Computed values

crystal; space group; theory; remark; formation enthalpy [eV per atom]
tetragonal Y2PdN2; I4/mmm, tetragonal; OFR2; doubtful: it includes the strain energy of another functional's geometry; -1.59